1. MgSn3 [I4/mmm, No. 139], Bi-on-Sn substitution (Bi_{Sn}) (site 2 of 2), 1/24 substitution: HSE06 density of states within about 0.4 eV of the Fermi level 0.451 states/eV per atom
2. Sr2NiSi3 [Pmm2, No. 25]: SCAN density of states within about 0.4 eV of the Fermi level 0.380 states/eV per atom
3. WC-type ruthenium monoboride, N-on-B substitution (N_{B}), dopant: N, 12.5%: PBEsol density of states within about 0.4 eV of the Fermi level 0.324 states/eV per atom
4. Fe5Co7 [P3m1, No. 156]: r2SCAN density of states within about 0.4 eV of the Fermi level 0.944 states/eV per atom, spin polarisation near the Fermi level -72.24 %, largest spin moment on one atom 2.670 μB
5. blue gold (AuIn2), Ge-on-In substitution (Ge_{In}), 1/16 substitution: WC density of states within about 0.4 eV of the Fermi level 0.333 states/eV per atom
6. Zr4AlN3 [P63/mmc, No. 194], O-on-N substitution (O_{N}) (site 1 of 2), 1/18 substitution: HSE12s density of states within about 0.4 eV of the Fermi level 0.251 states/eV per atom
7. WC-type ZrSe [P-6m2]: GFN1-xTB (tight binding) density of states within about 0.4 eV of the Fermi level 2.895 states/eV per atom
8. YRhPdIn [F-43m], neutral In-on-Rh antisite, 32-atom cell: N12 density of states within about 0.4 eV of the Fermi level 0.570 states/eV per atom
9. La8RuIrPt2 [P2/m], neutral Ru-on-Pt antisite, 24-atom cell: optB88-vdW density of states within about 0.4 eV of the Fermi level 0.937 states/eV per atom
10. TiHf2TaSe8 [P2/m, No. 10]: HISS density of states within about 0.4 eV of the Fermi level 0.247 states/eV per atom
11. In3Ga3N4As2 [Cm, No. 8], neutral vacancy on the In sublattice (V_{In}) (next to 1 N), 36 atoms/cell: vdW-DF2 density of states within about 0.4 eV of the Fermi level 0.131 states/eV per atom
12. rock salt niobium(IV) carbide, Ba-on-Nb substitution (Ba_{Nb}), 1/16 substitution: r2SCAN density of states within about 0.4 eV of the Fermi level 0.347 states/eV per atom
13. CoAl5 [I4/mcm], Fe substituting for Co, 1 in 4: HSE06 density of states within about 0.4 eV of the Fermi level 0.275 states/eV per atom
14. CoZnSb [F-43m]: HSE06 density of states within about 0.4 eV of the Fermi level 0.514 states/eV per atom
15. L12 TiRh3, Pd-on-Rh substitution (Pd_{Rh}), 1/24 substitution: r2SCAN density of states within about 0.4 eV of the Fermi level 0.818 states/eV per atom
16. CaAu2Al [Pnma, No. 62]: PBEsol density of states within about 0.4 eV of the Fermi level 0.353 states/eV per atom, shear modulus (Hill average) 31.72 GPa, Young's modulus (Hill average) 84.20 GPa, Poisson's ratio (Hill average) 0.327, longitudinal speed of sound in a polycrystal 3.584 km/s, transverse speed of sound in a polycrystal 1.816 km/s
17. Zr5InPb3 [P63/mcm, No. 193], Cd-on-In substitution (Cd_{In}), 1/4 substitution: PBEsol density of states within about 0.4 eV of the Fermi level 0.698 states/eV per atom
18. IrRh6Zn [P4/mmm]: LDA density of states within about 0.4 eV of the Fermi level 1.086 states/eV per atom
19. Sc5SiTe5 [C2/m, No. 12]: r²SCAN+SOC density of states within about 0.4 eV of the Fermi level 0.303 states/eV per atom
20. CaPd3Si2 [Imm2], Hf substituting for Ca (site 2 of 2), 1 in 6: HSE06 density of states within about 0.4 eV of the Fermi level 0.320 states/eV per atom
21. ScHfN [P3m1, No. 156], neutral vacancy on the Hf sublattice (V_{Hf}), 27 atoms/cell: r²SCAN-L density of states within about 0.4 eV of the Fermi level 0.708 states/eV per atom
22. BaAg2Al [P63/mmc, No. 194], Pd-on-Ag substitution (Pd_{Ag}), 1/16 substitution: HISS density of states within about 0.4 eV of the Fermi level 0.453 states/eV per atom
23. CaAg2Cu9 [C2/m], neutral O interstitial, 36-atom cell: HSEsol density of states within about 0.4 eV of the Fermi level 0.237 states/eV per atom
24. ZrVN2 [I41/amd, No. 141]: TM (remark: not the ground state) density of states within about 0.4 eV of the Fermi level 0.597 states/eV per atom, spin polarisation near the Fermi level 51.32 %, largest spin moment on one atom 1.553 μB
25. Hf8C4N3 [C2/m, No. 12], neutral vacancy on the Hf sublattice (V_{Hf}) (next to 2 C and 3 N), 30 atoms/cell: HSE06 density of states within about 0.4 eV of the Fermi level 0.178 states/eV per atom
26. Ti10CuSb5 [C2, No. 5], neutral vacancy on the Sb sublattice (V_{Sb}) (next to 10 Ti), 32 atoms/cell: r2SCAN density of states within about 0.4 eV of the Fermi level 0.921 states/eV per atom
27. SrPd3Si [C2/m, No. 12]: HSE06 density of states within about 0.4 eV of the Fermi level 0.303 states/eV per atom
28. IrRhCuSi [F-43m, No. 216], Li-on-Cu substitution (Li_{Cu}), 1/8 substitution: HSE06 density of states within about 0.4 eV of the Fermi level 0.236 states/eV per atom
29. SnGe5Si8 [R3m], neutral H interstitial, 42-atom cell: optPBE-vdW density of states within about 0.4 eV of the Fermi level 0.077 states/eV per atom
30. A15 W3Si [Pm-3n], Al substituting for Si, 1 in 8: r2SCAN density of states within about 0.4 eV of the Fermi level 0.412 states/eV per atom
31. Ba3Pd7Ag2 [C2/m, No. 12], Zn-on-Ag substitution (Zn_{Ag}), 1/6 substitution: PBEsol density of states within about 0.4 eV of the Fermi level 0.324 states/eV per atom
32. Ba3Ta4O12 [Im-3m, No. 229], Nb-on-Ta substitution (Nb_{Ta}), 1/8 substitution: r²SCAN+SOC density of states within about 0.4 eV of the Fermi level 0.178 states/eV per atom